Relaxed structures from a DFT study of Mo on Si's site at the Si core of the Frank partial of vacancy type in SiC (P63mc)

They can include metastable forms and reference structures, such as a clean host or a free molecule. Learned potentials proposed many of the starting structures, and made any amorphous part.

The defect in the perfect supercell (C384MoSi383, charge +2), relaxed in r2SCAN:
768
Lattice="15.992 -20.1532 0 15.992 20.1532 0 0 0 12.3107" pbc="T T T"
C 15.992 -18.262 0
C 17.769 -15.74 0
Si 15.992 -15.11 0
C 10.662 -13.227 0
C 15.993 -13.227 0
C 21.323 -13.227 0
Si 14.215 -12.593 0
Si 19.547 -12.593 0
C 8.886 -10.702 0
C 14.216 -10.701 0
C 19.546 -10.701 0
Si 10.663 -10.078 0
Si 15.993 -10.076 0
Si 21.322 -10.077 0
C 10.663 -8.189 0
C 15.993 -8.189 0
C 21.322 -8.189 0
Si 7.114 -7.563 0
Si 12.441 -7.558 0
Si 17.769 -7.557 0
Si 23.097 -7.559 0
C 7.111 -5.665 0
C 12.44 -5.663 0
C 17.769 -5.663 0
C 23.099 -5.664 0
Si 10.666 -5.04 0
Si 15.993 -5.039 0
Si 21.32 -5.039 0
Si 26.644 -5.043 0
C 10.664 -3.151 0
C 15.993 -3.151 0
C 21.322 -3.151 0
C 26.649 -3.152 -0.001
Si 8.893 -2.519 0
Si 14.217 -2.519 0
Si 19.544 -2.519 0
Si 24.866 -2.519 0
C 8.887 -0.625 0
C 14.216 -0.625 0
C 19.545 -0.625 0
C 24.874 -0.625 0
Si 10.668 0 0
Si 15.993 -0.001 0
Si 21.32 -0.001 0
Si 26.643 0.003 -0.001
C 5.334 1.89 -0.001
C 10.663 1.888 0
C 15.992 1.888 0
C 21.322 1.888 0
C 26.652 1.888 0
Si 7.117 2.524 -0.001
Si 12.441 2.519 0
Si 17.769 2.518 0
Si 23.096 2.519 0
C 7.109 4.414 0
C 12.439 4.413 0
C 17.769 4.413 0
C 23.1 4.413 0
C 28.43 4.414 0
Si 5.334 5.042 -0.001
Si 10.663 5.037 0
Si 15.992 5.034 0
Si 21.322 5.036 0
Si 26.65 5.04 0
C 10.661 6.926 0
C 15.992 6.925 0
C 21.324 6.925 0
Si 8.885 7.557 0
Si 14.215 7.552 0
Si 19.547 7.552 0
Si 24.877 7.557 0
C 14.214 9.45 0
C 8.884 9.451 0
C 19.547 9.45 0
Si 10.659 10.072 0
Si 15.991 10.063 -0.001
Si 21.326 10.069 -0.001
C 10.66 11.963 0
C 15.992 11.961 -0.001
C 21.325 11.962 -0.001
Si 12.433 12.588 -0.001
C 12.436 14.489 0
Si 15.095 -17.625 1.539
C 15.104 -15.74 1.539
Si 13.324 -15.111 1.539
Si 18.659 -15.11 1.539
C 13.327 -13.227 1.539
C 18.658 -13.227 1.539
Si 11.549 -12.595 1.539
Si 16.881 -12.593 1.539
C 11.551 -10.702 1.539
C 16.881 -10.701 1.539
C 22.211 -10.701 1.539
Si 7.999 -10.08 1.539
Si 13.328 -10.077 1.539
Si 18.657 -10.076 1.539
C 7.998 -8.19 1.539
C 13.328 -8.189 1.539
C 18.657 -8.189 1.539
C 23.987 -8.189 1.539
Si 9.777 -7.56 1.539
Si 15.105 -7.557 1.539
Si 20.433 -7.558 1.539
Si 25.761 -7.561 1.539
C 9.775 -5.664 1.539
C 15.105 -5.663 1.539
C 20.434 -5.663 1.539
C 25.763 -5.664 1.539
Si 8.004 -5.042 1.539
Si 13.329 -5.039 1.539
Si 18.656 -5.039 1.539
Si 23.982 -5.041 1.539
C 2.733 -3.172 1.538
C 8 -3.152 1.539
C 13.328 -3.151 1.539
C 18.657 -3.151 1.539
C 23.986 -3.151 1.539
C 29.311 -3.152 1.539
Si 6.236 -2.516 1.539
Si 11.555 -2.519 1.539
Si 16.881 -2.519 1.539
Si 22.206 -2.519 1.539
Si 27.518 -2.517 1.539
C 0.89 -0.58 1.539
C 6.223 -0.624 1.539
C 11.552 -0.625 1.539
C 16.881 -0.625 1.539
C 22.21 -0.625 1.539
C 27.539 -0.625 1.539
Si 2.732 0.026 1.539
Si 8.008 0.002 1.539
Si 13.33 -0.001 1.539
Si 18.657 -0.001 1.539
Si 23.982 0.001 1.539
Si 29.302 0.013 1.539
C 2.668 1.892 1.539
C 7.998 1.888 1.539
C 13.328 1.888 1.539
C 18.657 1.888 1.539
C 23.987 1.888 1.539
C 29.317 1.89 1.539
Si 4.458 2.529 1.539
Si 9.779 2.52 1.539
Si 15.105 2.518 1.539
Si 20.433 2.518 1.539
Si 25.76 2.522 1.539
C 4.443 4.415 1.539
C 9.774 4.414 1.539
C 15.104 4.413 1.539
C 20.435 4.413 1.539
C 25.765 4.414 1.539
Si 7.999 5.04 1.539
Si 13.328 5.035 1.539
Si 18.657 5.034 1.539
Si 23.986 5.038 1.539
C 7.996 6.926 1.539
C 13.326 6.925 1.539
C 18.658 6.925 1.539
C 23.989 6.926 1.539
Si 6.22 7.559 1.539
Si 11.549 7.554 1.539
Si 16.881 7.551 1.539
Si 22.212 7.554 1.539
C 16.881 9.45 1.539
C 11.549 9.45 1.539
C 22.212 9.451 1.539
Si 7.995 10.075 1.539
Si 13.324 10.067 1.539
Si 18.659 10.063 1.539
C 13.324 11.961 1.539
C 18.66 11.961 1.539
Si 15.097 12.572 1.539
Si 20.443 12.578 1.539
C 15.099 14.482 1.539
C 20.444 14.484 1.539
Si 18.669 15.046 1.539
Si 13.312 15.103 1.539
Mo 16.881 17.633 1.539
C 15.992 -18.262 3.078
Si 17.773 -17.625 3.083
C 17.769 -15.74 3.078
Si 15.992 -15.11 3.078
C 10.662 -13.227 3.078
C 15.993 -13.227 3.078
C 21.323 -13.227 3.078
Si 14.215 -12.593 3.078
Si 19.547 -12.593 3.078
C 8.886 -10.702 3.078
C 14.216 -10.701 3.078
C 19.546 -10.701 3.078
Si 10.663 -10.078 3.078
Si 15.993 -10.076 3.078
Si 21.322 -10.077 3.078
C 10.663 -8.189 3.078
C 15.993 -8.189 3.078
C 21.322 -8.189 3.078
Si 7.114 -7.563 3.078
Si 12.441 -7.558 3.078
Si 17.769 -7.557 3.078
Si 23.097 -7.559 3.078
C 7.111 -5.665 3.078
C 12.44 -5.663 3.078
C 17.769 -5.663 3.078
C 23.099 -5.664 3.078
Si 5.342 -5.048 3.084
Si 10.666 -5.04 3.078
Si 15.993 -5.039 3.078
Si 21.32 -5.039 3.078
Si 26.644 -5.043 3.078
C 5.343 -3.154 3.08
C 10.664 -3.151 3.078
C 15.993 -3.151 3.078
C 21.322 -3.151 3.078
C 26.649 -3.152 3.079
Si 3.597 -2.505 3.123
Si 8.893 -2.519 3.078
Si 14.217 -2.519 3.078
Si 19.544 -2.519 3.078
Si 24.866 -2.519 3.078
C 3.562 -0.622 3.083
C 8.887 -0.625 3.078
C 14.216 -0.625 3.078
C 19.545 -0.625 3.078
C 24.874 -0.625 3.078
C 30.199 -0.622 3.081
Si 5.354 0.008 3.082
Si 10.668 0 3.078
Si 15.993 -0.001 3.078
Si 21.32 -0.001 3.078
Si 26.643 0.003 3.079
Si 31.951 0.026 3.132
C 5.334 1.89 3.079
C 10.663 1.888 3.078
C 15.992 1.888 3.078
C 21.322 1.888 3.078
C 26.652 1.888 3.078
Si 7.117 2.524 3.079
Si 12.441 2.519 3.078
Si 17.769 2.517 3.078
Si 23.096 2.519 3.078
Si 28.422 2.525 3.079
C 7.109 4.414 3.078
C 12.439 4.413 3.078
C 17.769 4.413 3.078
C 23.1 4.413 3.078
C 28.43 4.414 3.078
Si 5.334 5.042 3.079
Si 10.663 5.037 3.078
Si 15.992 5.034 3.078
Si 21.322 5.036 3.078
Si 26.65 5.04 3.078
C 10.661 6.926 3.078
C 15.992 6.925 3.078
C 21.324 6.925 3.078
Si 8.885 7.557 3.078
Si 14.215 7.552 3.078
Si 19.547 7.552 3.078
Si 24.877 7.557 3.078
C 14.214 9.45 3.078
C 8.884 9.451 3.078
C 19.547 9.45 3.078
Si 10.659 10.072 3.078
Si 15.991 10.063 3.079
Si 21.326 10.069 3.079
C 10.66 11.963 3.078
C 15.992 11.961 3.079
C 21.325 11.962 3.079
Si 12.433 12.588 3.079
Si 17.772 12.572 3.082
C 12.436 14.489 3.078
C 17.771 14.482 3.081
Si 15.987 15.047 3.086
C 15.957 16.979 3.138
Si 14.154 17.648 3.089
Si 15.096 -17.624 4.626
C 15.104 -15.738 4.617
Si 13.324 -15.111 4.617
Si 18.66 -15.11 4.618
C 13.327 -13.227 4.617
C 18.658 -13.227 4.617
Si 11.549 -12.595 4.617
Si 16.881 -12.593 4.617
C 11.551 -10.701 4.617
C 16.881 -10.701 4.617
C 22.211 -10.702 4.617
Si 7.999 -10.08 4.617
Si 13.328 -10.076 4.617
Si 18.657 -10.076 4.617
C 7.998 -8.19 4.617
C 13.328 -8.189 4.617
C 18.657 -8.189 4.617
C 23.987 -8.189 4.617
Si 9.777 -7.559 4.617
Si 15.105 -7.557 4.617
Si 20.433 -7.558 4.617
Si 25.761 -7.561 4.617
C 9.775 -5.664 4.617
C 15.105 -5.663 4.617
C 20.434 -5.663 4.617
C 25.763 -5.664 4.617
Si 8.004 -5.042 4.618
Si 13.329 -5.039 4.617
Si 18.656 -5.039 4.617
Si 23.983 -5.041 4.617
C 2.67 -3.152 4.622
C 8.002 -3.152 4.617
C 13.328 -3.151 4.617
C 18.657 -3.151 4.617
C 23.986 -3.151 4.617
C 29.309 -3.155 4.624
Si 6.236 -2.518 4.626
Si 11.555 -2.519 4.617
Si 16.881 -2.519 4.617
Si 22.206 -2.519 4.617
Si 27.522 -2.517 4.621
C 0.89 -0.622 4.624
C 6.224 -0.625 4.619
C 11.552 -0.625 4.617
C 16.881 -0.625 4.617
C 22.21 -0.625 4.617
C 27.537 -0.625 4.618
Si 2.674 0.014 4.626
Si 8.007 0.002 4.618
Si 13.33 -0.001 4.617
Si 18.657 -0.001 4.617
Si 23.982 0 4.617
Si 29.302 0.009 4.629
C 2.667 1.89 4.618
C 7.998 1.888 4.617
C 13.328 1.888 4.617
C 18.657 1.888 4.617
C 23.987 1.888 4.617
C 29.317 1.89 4.618
Si 4.449 2.526 4.619
Si 9.778 2.52 4.617
Si 15.105 2.518 4.617
Si 20.433 2.518 4.617
Si 25.76 2.521 4.617
C 4.443 4.414 4.617
C 9.774 4.414 4.617
C 15.104 4.413 4.617
C 20.435 4.413 4.617
C 25.765 4.414 4.617
Si 7.999 5.039 4.617
Si 13.328 5.035 4.617
Si 18.657 5.034 4.617
Si 23.986 5.038 4.617
C 7.996 6.926 4.617
C 13.326 6.925 4.617
C 18.658 6.925 4.617
C 23.989 6.926 4.617
Si 6.22 7.559 4.617
Si 11.55 7.554 4.617
Si 16.881 7.551 4.617
Si 22.212 7.554 4.617
C 16.881 9.45 4.617
C 11.549 9.451 4.617
C 22.213 9.451 4.617
Si 7.995 10.075 4.617
Si 13.324 10.068 4.617
Si 18.659 10.066 4.618
C 13.324 11.962 4.617
C 18.659 11.961 4.619
Si 15.099 12.576 4.621
Si 20.439 12.588 4.618
C 15.098 14.483 4.624
C 20.436 14.489 4.617
Si 13.315 15.105 4.619
Si 18.666 15.103 4.625
Si 16.901 17.648 4.669
Si 15.984 -20.143 6.168
C 15.992 -18.263 6.157
Si 17.77 -17.626 6.159
C 17.769 -15.739 6.156
Si 15.993 -15.11 6.156
C 10.662 -13.227 6.155
C 15.992 -13.226 6.155
C 21.323 -13.227 6.156
Si 14.215 -12.593 6.156
Si 19.547 -12.593 6.156
C 8.886 -10.702 6.156
C 14.216 -10.701 6.155
C 19.546 -10.701 6.155
Si 10.663 -10.078 6.156
Si 15.992 -10.076 6.156
Si 21.322 -10.077 6.156
C 10.663 -8.189 6.156
C 15.993 -8.189 6.156
C 21.322 -8.189 6.156
Si 7.112 -7.561 6.156
Si 12.441 -7.558 6.156
Si 17.769 -7.557 6.156
Si 23.097 -7.559 6.156
C 7.11 -5.664 6.155
C 12.44 -5.664 6.156
C 17.769 -5.663 6.156
C 23.099 -5.664 6.156
Si 5.339 -5.044 6.158
Si 10.666 -5.04 6.156
Si 15.993 -5.039 6.156
Si 21.32 -5.04 6.156
Si 26.646 -5.043 6.156
C 5.335 -3.152 6.156
C 10.665 -3.151 6.156
C 15.993 -3.151 6.156
C 21.322 -3.151 6.156
C 26.649 -3.152 6.158
Si 3.569 -2.517 6.167
Si 8.894 -2.519 6.157
Si 14.218 -2.52 6.156
Si 19.544 -2.519 6.156
Si 24.868 -2.519 6.156
C 3.557 -0.625 6.156
C 8.887 -0.625 6.156
C 14.216 -0.625 6.156
C 19.545 -0.625 6.155
C 24.874 -0.625 6.156
C 30.206 -0.624 6.156
Si 5.34 0.004 6.158
Si 10.668 0 6.156
Si 15.993 -0.001 6.156
Si 21.32 -0.001 6.156
Si 26.644 0.003 6.158
C 5.332 1.888 6.156
C 10.663 1.888 6.156
C 15.993 1.888 6.156
C 21.322 1.888 6.155
C 26.652 1.888 6.156
Si 7.114 2.522 6.156
Si 12.441 2.518 6.156
Si 17.769 2.517 6.156
Si 23.096 2.519 6.156
Si 28.423 2.525 6.158
C 7.108 4.414 6.156
C 12.439 4.413 6.156
C 17.769 4.413 6.156
C 23.1 4.414 6.155
C 28.43 4.415 6.156
Si 5.334 5.041 6.156
Si 10.663 5.037 6.156
Si 15.992 5.034 6.156
Si 21.322 5.036 6.156
Si 26.651 5.04 6.156
C 10.661 6.926 6.156
C 15.992 6.925 6.156
C 21.323 6.926 6.156
Si 8.885 7.557 6.156
Si 14.215 7.553 6.156
Si 19.547 7.553 6.156
Si 24.877 7.557 6.156
C 8.884 9.451 6.156
C 14.215 9.45 6.156
C 19.547 9.45 6.156
Si 10.659 10.072 6.156
Si 15.992 10.066 6.156
Si 21.325 10.071 6.156
C 10.66 11.963 6.156
C 15.993 11.962 6.157
C 21.325 11.963 6.156
Si 12.433 12.589 6.157
Si 17.77 12.586 6.157
C 12.436 14.488 6.157
C 17.769 14.488 6.156
Si 15.993 15.103 6.162
C 15.988 16.998 6.163
Si 14.206 17.637 6.162
Si 15.098 -17.626 7.694
C 15.103 -15.738 7.694
Si 13.325 -15.111 7.694
Si 18.66 -15.11 7.694
C 13.327 -13.226 7.694
C 18.658 -13.227 7.694
Si 11.549 -12.594 7.694
Si 16.881 -12.593 7.694
C 11.551 -10.701 7.694
C 16.881 -10.701 7.694
C 22.211 -10.702 7.694
Si 7.999 -10.08 7.694
Si 13.328 -10.076 7.694
Si 18.657 -10.076 7.694
C 7.998 -8.19 7.694
C 13.328 -8.189 7.694
C 18.657 -8.189 7.694
C 23.987 -8.19 7.694
Si 9.777 -7.559 7.694
Si 15.105 -7.557 7.694
Si 20.433 -7.558 7.694
Si 25.761 -7.561 7.695
C 9.775 -5.664 7.694
C 15.105 -5.663 7.694
C 20.434 -5.663 7.694
C 25.763 -5.665 7.695
Si 8.003 -5.042 7.694
Si 13.329 -5.039 7.694
Si 18.656 -5.039 7.694
Si 23.983 -5.041 7.694
C 2.667 -3.152 7.694
C 8 -3.152 7.694
C 13.329 -3.151 7.694
C 18.657 -3.151 7.694
C 23.986 -3.152 7.694
C 29.316 -3.153 7.694
Si 6.231 -2.519 7.694
Si 11.555 -2.519 7.694
Si 16.881 -2.519 7.694
Si 22.206 -2.519 7.694
Si 27.533 -2.519 7.694
C 0.891 -0.625 7.694
C 6.222 -0.625 7.694
C 11.552 -0.625 7.694
C 16.881 -0.625 7.694
C 22.209 -0.625 7.694
C 27.539 -0.625 7.694
Si 2.67 0.007 7.694
Si 8.004 0.001 7.694
Si 13.33 -0.001 7.694
Si 18.657 -0.001 7.694
Si 23.982 0 7.694
Si 29.308 0.005 7.694
C 2.666 1.889 7.694
C 7.998 1.888 7.694
C 13.328 1.888 7.694
C 18.657 1.888 7.694
C 23.987 1.888 7.694
C 29.317 1.889 7.694
Si 4.447 2.524 7.694
Si 9.777 2.52 7.694
Si 15.105 2.518 7.694
Si 20.433 2.518 7.694
Si 25.759 2.522 7.694
C 4.443 4.414 7.694
C 9.774 4.413 7.694
C 15.104 4.413 7.694
C 20.435 4.413 7.694
C 25.765 4.414 7.694
Si 7.999 5.039 7.694
Si 13.328 5.035 7.694
Si 18.657 5.035 7.694
Si 23.986 5.038 7.694
C 7.996 6.926 7.694
C 13.327 6.925 7.694
C 18.658 6.925 7.694
C 23.989 6.926 7.694
Si 6.22 7.559 7.694
Si 11.55 7.555 7.694
Si 16.881 7.552 7.694
Si 22.212 7.555 7.694
C 11.549 9.451 7.694
C 16.881 9.45 7.694
C 22.212 9.451 7.694
Si 7.995 10.075 7.694
Si 13.325 10.07 7.694
Si 18.659 10.069 7.694
C 13.326 11.963 7.694
C 18.659 11.963 7.694
Si 15.1 12.586 7.694
Si 20.438 12.59 7.694
C 15.101 14.487 7.694
C 20.436 14.489 7.694
Si 13.321 15.109 7.694
Si 18.664 15.107 7.694
Si 16.887 17.637 7.694
Si 15.984 -20.143 9.22
C 15.992 -18.263 9.232
Si 17.77 -17.626 9.23
C 17.769 -15.739 9.233
Si 15.993 -15.11 9.232
C 10.662 -13.227 9.233
C 15.992 -13.226 9.233
C 21.323 -13.227 9.233
Si 14.215 -12.593 9.233
Si 19.547 -12.593 9.233
C 8.886 -10.702 9.233
C 14.216 -10.701 9.233
C 19.546 -10.701 9.233
Si 10.663 -10.078 9.233
Si 15.992 -10.076 9.233
Si 21.322 -10.077 9.233
C 10.663 -8.189 9.233
C 15.993 -8.189 9.233
C 21.322 -8.189 9.233
Si 7.112 -7.561 9.233
Si 12.441 -7.558 9.233
Si 17.769 -7.557 9.233
Si 23.097 -7.559 9.233
C 7.11 -5.664 9.233
C 12.44 -5.664 9.233
C 17.769 -5.663 9.233
C 23.099 -5.664 9.233
Si 5.339 -5.044 9.231
Si 10.666 -5.04 9.233
Si 15.993 -5.039 9.233
Si 21.32 -5.04 9.233
Si 26.646 -5.043 9.232
C 5.336 -3.152 9.232
C 10.665 -3.151 9.233
C 15.993 -3.151 9.233
C 21.322 -3.151 9.233
C 26.65 -3.152 9.231
Si 3.569 -2.517 9.222
Si 8.894 -2.519 9.232
Si 14.218 -2.519 9.233
Si 19.544 -2.519 9.233
Si 24.868 -2.519 9.232
C 3.557 -0.625 9.232
C 8.888 -0.625 9.233
C 14.216 -0.625 9.233
C 19.545 -0.625 9.233
C 24.874 -0.625 9.233
C 30.206 -0.624 9.232
Si 5.34 0.004 9.231
Si 10.668 0 9.233
Si 15.993 -0.001 9.233
Si 21.32 -0.001 9.233
Si 26.644 0.003 9.231
C 5.332 1.888 9.233
C 10.663 1.888 9.233
C 15.992 1.888 9.233
C 21.322 1.888 9.233
C 26.652 1.888 9.233
Si 7.114 2.522 9.233
Si 12.441 2.518 9.233
Si 17.769 2.517 9.233
Si 23.096 2.519 9.233
Si 28.423 2.525 9.231
C 7.108 4.414 9.233
C 12.439 4.413 9.233
C 17.769 4.413 9.233
C 23.1 4.414 9.233
C 28.43 4.415 9.233
Si 5.334 5.041 9.232
Si 10.663 5.037 9.233
Si 15.992 5.034 9.233
Si 21.322 5.036 9.233
Si 26.651 5.04 9.233
C 10.661 6.926 9.233
C 15.992 6.925 9.233
C 21.323 6.926 9.233
Si 8.885 7.557 9.233
Si 14.215 7.553 9.233
Si 19.547 7.553 9.233
Si 24.877 7.557 9.233
C 8.884 9.451 9.233
C 14.215 9.45 9.233
C 19.547 9.45 9.233
Si 10.659 10.072 9.233
Si 15.992 10.067 9.232
Si 21.325 10.071 9.233
C 10.66 11.963 9.233
C 15.993 11.962 9.232
C 21.325 11.963 9.233
Si 12.433 12.589 9.232
Si 17.77 12.586 9.231
C 12.436 14.488 9.232
C 17.769 14.488 9.233
Si 15.993 15.103 9.227
C 15.988 16.998 9.225
Si 14.206 17.637 9.227
Si 16.901 17.648 10.719
Si 15.096 -17.623 10.763
C 15.104 -15.738 10.772
Si 13.324 -15.111 10.772
Si 18.66 -15.11 10.771
C 13.327 -13.227 10.772
C 18.658 -13.227 10.772
Si 11.549 -12.595 10.772
Si 16.881 -12.593 10.772
C 11.551 -10.701 10.772
C 16.881 -10.701 10.772
C 22.211 -10.702 10.772
Si 7.999 -10.08 10.772
Si 13.328 -10.076 10.772
Si 18.657 -10.076 10.772
C 7.998 -8.19 10.772
C 13.328 -8.189 10.772
C 18.657 -8.189 10.772
C 23.987 -8.189 10.772
Si 9.777 -7.559 10.772
Si 15.105 -7.557 10.772
Si 20.433 -7.558 10.772
Si 25.761 -7.561 10.772
C 9.775 -5.664 10.772
C 15.105 -5.663 10.772
C 20.434 -5.663 10.772
C 25.763 -5.664 10.772
Si 8.004 -5.042 10.771
Si 13.329 -5.039 10.772
Si 18.656 -5.039 10.772
Si 23.983 -5.041 10.772
C 2.67 -3.152 10.767
C 8.002 -3.152 10.772
C 13.328 -3.151 10.772
C 18.657 -3.151 10.772
C 23.986 -3.151 10.772
C 29.31 -3.155 10.764
Si 6.237 -2.518 10.763
Si 11.555 -2.519 10.772
Si 16.881 -2.519 10.772
Si 22.206 -2.519 10.772
Si 27.522 -2.517 10.768
C 0.89 -0.622 10.765
C 6.224 -0.625 10.77
C 11.552 -0.625 10.772
C 16.881 -0.625 10.772
C 22.21 -0.625 10.772
C 27.537 -0.625 10.771
Si 2.674 0.014 10.762
Si 8.007 0.002 10.771
Si 13.33 -0.001 10.772
Si 18.657 -0.001 10.772
Si 23.982 0 10.772
Si 29.302 0.009 10.759
C 2.667 1.89 10.771
C 7.998 1.888 10.772
C 13.328 1.888 10.772
C 18.657 1.888 10.772
C 23.987 1.888 10.772
C 29.317 1.89 10.771
Si 4.449 2.526 10.77
Si 9.778 2.52 10.772
Si 15.105 2.518 10.772
Si 20.433 2.518 10.772
Si 25.76 2.521 10.771
C 4.443 4.414 10.772
C 9.774 4.414 10.772
C 15.104 4.413 10.772
C 20.435 4.413 10.772
C 25.765 4.414 10.772
Si 7.999 5.039 10.771
Si 13.328 5.035 10.772
Si 18.657 5.034 10.772
Si 23.986 5.038 10.772
C 7.996 6.926 10.772
C 13.326 6.925 10.772
C 18.658 6.925 10.772
C 23.989 6.926 10.772
Si 6.22 7.559 10.772
Si 11.55 7.554 10.772
Si 16.881 7.551 10.772
Si 22.212 7.554 10.772
C 16.881 9.45 10.772
C 11.549 9.451 10.772
C 22.213 9.451 10.772
Si 7.995 10.075 10.772
Si 13.324 10.068 10.771
Si 18.659 10.066 10.771
C 13.324 11.962 10.772
C 18.66 11.961 10.77
Si 15.099 12.576 10.768
Si 20.439 12.587 10.77
C 15.098 14.483 10.765
C 20.436 14.489 10.772
Si 13.315 15.104 10.77
Si 18.666 15.103 10.763
Si 17.773 -17.625 12.305
Si 5.343 -5.048 12.305
C 5.344 -3.154 12.308
Si 3.597 -2.505 12.266
C 3.562 -0.622 12.306
C 30.199 -0.622 12.308
Si 5.354 0.008 12.307
Si 31.951 0.026 12.257
Si 28.422 2.525 12.309
Si 17.772 12.572 12.307
C 17.771 14.482 12.308
Si 15.987 15.047 12.303
C 15.958 16.98 12.252
Si 14.154 17.648 12.3
